DFT results

Compound & Symmetry & Method & Direct-transition absorption onset at α = 1 × 10⁴ cm⁻¹ [eV] & Calculated absorption threshold measured from the band-gap energy [eV] & Direct-transition absorption onset at α = 10 × 10⁴ cm⁻¹ [eV] & Absorption coefficient at 589 nm from direct transitions [per μm] & Ideal PCE at 0.5 μm absorber thickness (direct transitions only) [%] \\
\hline
Na2BeSe2 & Ibam & r²SCAN shifted to the HSE06 gap & 3.92 & 0.12 & 4.55 & 0.00 & 0.1 \\